* Na3PSe2S2 (space group P21212): G0W0@r2SCAN, before the exciton calculated G₀W₀ quasiparticle gap (excitonic effects neglected) 3.58 eV
* GeSi2O6 (space group I-42d): G0W0@r2SCAN, before the exciton calculated G₀W₀ quasiparticle gap (excitonic effects neglected) 9.02 eV
* YAl(BO3)2 (space group R-3): G0W0@r2SCAN, before the exciton calculated G₀W₀ quasiparticle gap (excitonic effects neglected) 8.81 eV
* CsCaCl3 (space group R-3c): G0W0@r2SCAN, before the exciton calculated G₀W₀ quasiparticle gap (excitonic effects neglected) 8.56 eV
* MgAl2H8 (space group P2): G0W0@r2SCAN, before the exciton calculated G₀W₀ quasiparticle gap (excitonic effects neglected) 5.57 eV
* K4SeS2 (space group R-3m): G0W0@r2SCAN, before the exciton calculated G₀W₀ quasiparticle gap (excitonic effects neglected) 3.56 eV
* monoclinic GaAlO3 (space group C2/m): G0W0@r2SCAN, before the exciton calculated G₀W₀ quasiparticle gap (excitonic effects neglected) 6.21 eV
* BaSc2O4 (space group C2/c): G0W0@r2SCAN, before the exciton calculated G₀W₀ quasiparticle gap (excitonic effects neglected) 6.43 eV
* orthorhombic YAlO3: G0W0@r2SCAN, before the exciton calculated G₀W₀ quasiparticle gap (excitonic effects neglected) 8.37 eV
* Ca2MgSi2O7 (space group P21/c): G0W0@r2SCAN, before the exciton calculated G₀W₀ quasiparticle gap (excitonic effects neglected) 7.92 eV
* Sc4(SO3)(SO4)5 (space group P1): G0W0@r2SCAN, before the exciton calculated G₀W₀ quasiparticle gap (excitonic effects neglected) 7.28 eV
* CaYAlO4 (space group I4mm): G0W0@r2SCAN, before the exciton calculated G₀W₀ quasiparticle gap (excitonic effects neglected) 6.07 eV
* scheelite-type SrWO4: G0W0@r2SCAN, before the exciton calculated G₀W₀ quasiparticle gap (excitonic effects neglected) 7.08 eV
* NaMgH3 (space group Pnma): G0W0@r2SCAN, before the exciton calculated G₀W₀ quasiparticle gap (excitonic effects neglected) 6.19 eV
* Y2Be2SiO7 (space group P-421m): G0W0@r2SCAN, before the exciton calculated G₀W₀ quasiparticle gap (excitonic effects neglected) 8.01 eV
* SrB2O3F2 (space group P21): G0W0@r2SCAN, before the exciton calculated G₀W₀ quasiparticle gap (excitonic effects neglected) 10.86 eV
* KSiBO4 (space group Cm): G0W0@r2SCAN, before the exciton calculated G₀W₀ quasiparticle gap (excitonic effects neglected) 8.50 eV
* Cs2Ti2O5 (space group R-3m): G0W0@r2SCAN, before the exciton calculated G₀W₀ quasiparticle gap (excitonic effects neglected) 5.76 eV
* LiAl(SO4)2 (space group C2/m): G0W0@r2SCAN, before the exciton calculated G₀W₀ quasiparticle gap (excitonic effects neglected) 9.88 eV
* Sc2(SO4)3 (space group R-3c): G0W0@r2SCAN, before the exciton calculated G₀W₀ quasiparticle gap (excitonic effects neglected) 8.41 eV
* AcF3 (space group P63/mmc): G0W0@r2SCAN, before the exciton calculated G₀W₀ quasiparticle gap (excitonic effects neglected) 10.68 eV
* YScH2Br4 (space group Pm): G0W0@r2SCAN, before the exciton calculated G₀W₀ quasiparticle gap (excitonic effects neglected) 4.75 eV
* LiGaS2 (space group I-42d): G0W0@r2SCAN, before the exciton calculated G₀W₀ quasiparticle gap (excitonic effects neglected) 4.98 eV
* Rb3CdInCl6 (space group R-3c): G0W0@r2SCAN, before the exciton calculated G₀W₀ quasiparticle gap (excitonic effects neglected) 5.77 eV